r²SCAN gives Na2ZnH4 (Pnma) a zinc electric field gradient (Vzz) of -1.29 ×10²¹ V/m², an EFG asymmetry parameter η at the Zn site of 0.52, a Zn NQCC (absolute value) of 3.80 MHz and a position of the highest-frequency peak in the zinc NQR spectrum of 1.09 MHz.

r²SCAN predicts that CoIr6Pt (C2/m) has a cobalt electric field gradient (Vzz) of 1.18 ×10²¹ V/m², an EFG asymmetry parameter η at the Co site of 0.54, a Co NQCC (absolute value) of 12.0 MHz and a position of the highest-frequency peak in the cobalt NQR spectrum of 2.50 MHz.